[r2SCAN] amorphous InGaZnO4 (cooled at 3 K/ps), Ga atom (with a share of the trapped electrons; neighbours O at 1.86, 1.89 and 2.14 Å; nearest metal Zn at 2.49 Å; 1.63 Å from the defect) at an O vacancy (charge 0; the missing O was bonded to 1 In, 1 Ga and 2 Zn; nearest metals Ga at 1.6 Å, Zn at 1.9 Å, Zn at 2.5 Å, In at 2.5 Å and Ga at 3.5 Å) (remark: such values missed their lab check; a learned potential made the glass): C_Q(⁷¹Ga) = 26.5 MHz, η_Q = 0.47